1. an uncharged 180° domain wall in a CuInP2S6-type monolayer of CuInP2Se6, started between two rows of mobile ions, two walls per 2 cells: DFT (LDA) (remark: not checked against measurements; the wall may be at a saddle, and functionals differ widely) wall energy (negative if stripes are preferred) 3.56 meV/Å, peak polar displacement between the walls as a share of the uniform layer's 0.98
2. an uncharged 180° domain wall in an SnS-type monolayer of SnSe, at +4% strain along the armchair axis with the other axis held, started on a row with an upper metal, two walls per 10 cells: DFT-PBEsol (remark: not checked against measurements; the walls overlap; the wall may be at a saddle, and functionals differ widely) wall energy (negative if stripes are preferred) 15.36 meV/Å, peak polar displacement between the walls as a share of the uniform layer's 0.84
3. uncharged 180° domain wall in a CuInP2S6-type monolayer of CuInP2S6, at +4% biaxial strain, started between two rows of mobile ions, two walls per 4 cells: DFT (LDA) (remark: not checked against measurements; the wall may be at a saddle, and functionals differ widely) wall energy (negative if stripes are preferred) -17.68 meV/Å, wall width (from the steepest gradient between rows) 5.4 Å, peak polar displacement between the walls as a share of the uniform layer's 1.03
4. uncharged 180° domain wall in an SnS-type monolayer of SnS, at +2% strain along the armchair axis with the other axis held, started on a row with an upper metal, two walls per 10 cells: DFT-PBEsol (remark: not checked against measurements; the walls overlap; the wall may be at a saddle, and functionals differ widely) wall energy (negative if stripes are preferred) 12.32 meV/Å, peak polar displacement between the walls as a share of the uniform layer's 0.84
5. uncharged 180° domain wall in an NbOI2-type monolayer of NbOBr2, at +2% strain along the metal-oxygen chain axis with the other axis held, started within a pair of chains, two walls per 4 cells: DFT-PBEsol (remark: not checked against measurements; the wall may be at a saddle, and functionals differ widely) wall energy (negative if stripes are preferred) 1.59 meV/Å, wall width (from the steepest gradient between rows) 3.0 Å, peak polar displacement between the walls as a share of the uniform layer's 1
6. uncharged 180° domain wall in an NbOI2-type monolayer of NbOI2, at +4% strain along the metal-oxygen chain axis with the other axis held, started within a pair of chains, two walls per 2 cells: r2SCAN+rVV10 (remark: not checked against measurements; the wall may be at a saddle, and functionals differ widely) wall energy (negative if stripes are preferred) 2.44 meV/Å, peak polar displacement between the walls as a share of the uniform layer's 0.99